First-principles data

## isolated neutral Sc–Te atom pair, pair energy minus the sum of the isolated-atom energies, lowest state found
scalar-relativistic CCSD(T) results
remark: not checked against measurements
pair potential V(r) at r = 0.7 Å: 621.3 eV
pair potential V(r) at r = 0.8 Å: 393.1 eV
pair potential V(r) at r = 0.9 Å: 260.7 eV
pair potential V(r) at r = 1 Å: 177.5 eV
pair potential V(r) at r = 1.1 Å: 121.2 eV
pair potential V(r) at r = 1.2 Å: 81.65 eV

## an isolated pair of neutral H and Ti atoms, lowest electronic state found, relative to the separate atoms
scalar-relativistic CCSD(T) results
remark: not checked against measurements
pair potential V(r) at r = 0.25 Å: 373.0 eV
pair potential V(r) at r = 0.3 Å: 256.7 eV
pair potential V(r) at r = 0.35 Å: 180.1 eV
pair potential V(r) at r = 0.4 Å: 128.5 eV
pair potential V(r) at r = 0.45 Å: 92.92 eV
pair potential V(r) at r = 0.5 Å: 68.29 eV

## isolated neutral Mn–Co atom pair, pair energy minus the sum of the isolated-atom energies, lowest state found
scalar-relativistic CCSD(T) results
remark: not checked against measurements
pair potential V(r) at r = 0.6 Å: 565.0 eV
pair potential V(r) at r = 0.7 Å: 306.6 eV
pair potential V(r) at r = 0.8 Å: 176.0 eV
pair potential V(r) at r = 0.9 Å: 103.4 eV
pair potential V(r) at r = 1 Å: 60.25 eV
pair potential V(r) at r = 1.1 Å: 34.94 eV

## an isolated pair of neutral B and S atoms, lowest electronic state found, relative to the separate atoms
scalar-relativistic ωB97M-V results
remark: not checked against measurements
pair potential V(r) at r = 0.7 Å: 91.36 eV
pair potential V(r) at r = 0.8 Å: 58.59 eV
pair potential V(r) at r = 0.9 Å: 35.37 eV
pair potential V(r) at r = 1 Å: 19.11 eV
pair potential V(r) at r = 1.1 Å: 8.365 eV
pair potential V(r) at r = 1.2 Å: 1.638 eV

## isolated neutral Be–Zn atom pair, pair energy minus the sum of the isolated-atom energies, lowest state found
scalar-relativistic ωB97M-V results
remark: not checked against measurements
pair potential V(r) at r = 2.4 Å: 0.191 eV

## isolated neutral Cl–Ta atom pair, pair energy minus the sum of the isolated-atom energies, lowest state found
scalar-relativistic ωB97M-V results
remark: not checked against measurements
pair potential V(r) at r = 0.3 Å: 7248.8 eV
pair potential V(r) at r = 0.35 Å: 4841.4 eV
pair potential V(r) at r = 0.4 Å: 3350.7 eV
pair potential V(r) at r = 0.45 Å: 2359.0 eV
pair potential V(r) at r = 0.5 Å: 1688.0 eV
pair potential V(r) at r = 0.6 Å: 922.5 eV

## isolated neutral Ne–Au atom pair, pair energy minus the sum of the isolated-atom energies, lowest state found
scalar-relativistic MP2 results
remark: not checked against measurements
pair potential V(r) at r = 0.3 Å: 4853.0 eV
pair potential V(r) at r = 0.35 Å: 3257.8 eV
pair potential V(r) at r = 0.4 Å: 2276.9 eV
pair potential V(r) at r = 0.45 Å: 1633.7 eV
pair potential V(r) at r = 0.5 Å: 1190.7 eV
pair potential V(r) at r = 0.6 Å: 658.6 eV

## isolated neutral O–Pd atom pair, pair energy minus the sum of the isolated-atom energies, lowest state found
scalar-relativistic LDA results
remark: not checked against measurements
pair potential V(r) at r = 0.5 Å: 735.3 eV
pair potential V(r) at r = 0.6 Å: 395.1 eV
pair potential V(r) at r = 0.7 Å: 216.5 eV
pair potential V(r) at r = 0.8 Å: 122.6 eV
pair potential V(r) at r = 0.9 Å: 70.79 eV
pair potential V(r) at r = 1 Å: 40.47 eV